cubic Cs2HgSnCl6 (Fm-3m, cubic) was studied in r2SCAN+rVV10, where its position of the highest-frequency peak in the chlorine NQR spectrum equals 13.0 MHz.
MgCoCr4O8 (I-4m2) was studied in r2SCAN+U, where its dE_g/dP equals 1.7 meV/GPa, its computed bandgap volume deformation potential αV equals -0.33 eV, its computed aV (lowest direct gap) equals -0.31 eV, its logarithmic derivative of the magnetic moment with respect to volume equals 0.21 and its bulk modulus of elasticity equals 192 GPa.
Within r2SCAN+rVV10, orthorhombic TlBeMnTe3 (Cmcm, orthorhombic) is found to have a zz component of the Mn electric-field-gradient tensor in its principal axis system of 2.50 ×10²¹ V/m², an asymmetry parameter of the electric field gradient at Mn of 0.13, a Mn quadrupolar coupling magnitude of 19.9 MHz and a position of the highest-frequency peak in the manganese NQR spectrum of 5.96 MHz.
rhombohedral TlScGa2Br6 (R3, rhombohedral) was studied in r2SCAN+rVV10, where its electron effective mass equals 2.90 m₀.
ThSi (Pnma) was studied in DFT (r2SCAN), where its Th 6d projected DOS at the Fermi level (states/eV per Th atom) equals 0.56, its Th 5f projected DOS at the Fermi level (states/eV per Th atom) equals 0.23 and its Si 3p projected DOS at the Fermi level (states/eV per Si atom) equals 0.21.
rhombohedral Na6Nb8O15(PO4)5 (R32, rhombohedral) was studied in DFT (r2SCAN), where its convex hull distance ΔE_hull equals 0.0 meV atom⁻¹, its cohesive energy Ec equals 5.93 eV/atom and its theoretical density equals 3.82 g/cm3.
Rb2CrPu3O12 (C2/m) was studied in DFT (r2SCAN), where its ΔHf equals -2.47 eV/atom.
tetragonal CsEuI2Cl (P4/mbm, tetragonal) was studied in r2SCAN+rVV10, where its ΔHf equals -2.08 eV/atom.
tetragonal Mg2CoH5 (dimagnesium cobalt pentahydride) (P4/nmm, tetragonal) was studied in hybrid DFT (HSE06), where its computed bandgap equals 1.32 eV. As measured, it has a band gap of 2.0 eV (empty Mg p-states to valence band edge, X-ray absorption and emission).
monoclinic NaPuO4 (P21/c, monoclinic) was studied in DFT (r2SCAN), where its Pu–O nearest-neighbor distance equals 1.81 Å and its Na–O nearest-neighbor distance equals 2.36 Å.
monoclinic Zn2(BO3)(OH) (P21, monoclinic) was studied in DFT (r2SCAN), where its second-order elastic constant C44 equals 33.7 GPa, its second-order elastic constant C55 equals 27.0 GPa, its second-order elastic constant C66 equals 31.1 GPa, its second-order elastic constant C15 equals 12.7 GPa, its second-order elastic constant C25 equals 7.7 GPa and its second-order elastic constant C35 equals 23.0 GPa.
Within hybrid DFT (HSE06), monoclinic KBaRhO3 (C2/m, monoclinic) is found to have a computed min. direct gap of 1.97 eV.
tetragonal Fe4Rh5 (I4/mmm, tetragonal) was studied in DFT (r2SCAN), where its real part ε1 of the complex permittivity for 633 nm light equals -6.7 and its optical dielectric constant (imaginary part, 633 nm) equals 35.
Within r2SCAN+rVV10, monoclinic Tl3LaPr2Te6 (C2/m, monoclinic) is found to have an out-of-plane hole effective mass (⊥ ab) of 0.22 m₀, an a-axis hole effective mass of 0.27 m₀ and a m*h,b of 0.27 m₀.
Within DFT (r2SCAN), Ti5NbAl4 (P4/mmm) is found to have a Ti 3d electron count per atom (filled states) of 3.0, a titanium 3d band centre (filled states only, Fermi level at zero) of -1.48 eV, a Nb 4d electron count per atom (filled states) of 4.5, a niobium 4d band centre (filled states only, Fermi level at zero) of -1.40 eV, an Al 3p electron count per atom (filled states) of 2.4 and an aluminum 3p band centre (filled states only, Fermi level at zero) of -2.95 eV.
Within DFT (r2SCAN), Ca3AlTi2Si3O14F (P-1) is found to have an electron effective mass of 2.20 m₀.